DFT results

## fully strained Si<sub>0.5</sub>Ge<sub>0.5</sub>(001)-(2×1) on the Si lattice, Cl-covered, in-plane strain −2.0%, reaction H2(g) + Cl* → H* + HCl(g) (exchange with a surface group; the two bonds swap partners) at a surface Si atom, 2.36 nm² surface cell
r2SCAN+rVV10 results
remark: one random arrangement of the alloy
d(H–Si) at the TS (bond formed): 1.70 Å
d(H–Cl) at the TS (bond formed): 1.76 Å
TS bond length of the H–H bond that is cleaved: 0.89 Å
transition-state interatomic distance of the Si–Cl bond broken in the reaction: 2.62 Å
lower bound on ν<sub>imag</sub> at the transition state: 664 1/cm

## fully strained Si<sub>0.75</sub>Ge<sub>0.25</sub>(001)-(2×1) on the Si lattice, Cl-covered, in-plane strain −1.0%, reaction H2(g) + Cl* → H* + HCl(g) (exchange with a surface group; the two bonds swap partners) at a surface Si atom, 2.36 nm² surface cell
r2SCAN+rVV10 results
remark: one random arrangement of the alloy
d(H–Si) at the TS (bond formed): 1.70 Å
d(H–Cl) at the TS (bond formed): 1.76 Å
TS bond length of the H–H bond that is cleaved: 0.89 Å
transition-state interatomic distance of the Si–Cl bond broken in the reaction: 2.62 Å
lower bound on ν<sub>imag</sub> at the transition state: 670 1/cm

## otherwise clean Si(001)-2×1 with one P atom in the nearest like top site not bonded to the site, reaction SiH2* → SiH* + H* (decomposition of an adsorbed fragment; the group's H moves to a surface Si atom that is bonded to its site) bridging neighbouring atoms of two dimers in one row (Si and Si), 2.36 nm² surface cell
r2SCAN+rVV10 results
d(H–Si) at the TS (bond formed): 1.70 Å
transition-state interatomic distance of the Si–H bond broken in the reaction: 1.87 Å
lower bound on ν<sub>imag</sub> at the transition state: 804 1/cm